At the optB88-vdW//rev-vdW-DF2 level, H₂* dissociation to 2 H* on Mo(110) pre-covered with 6.2 I atoms/nm² (periodic surface cell of 1.12 square nanometres) (remark: the same calculation in rev-vdW-DF2 missed its lab check on clean surfaces' barriers) shows an Ea from the adsorbed reactant of 0.09 eV, a reverse activation energy relative to the separately adsorbed products of 1.07 eV, an apparent activation energy relative to the gas-phase reactant of -0.03 eV and a change in apparent activation energy relative to the clean surface, both measured from the gas phase of 0.23 eV.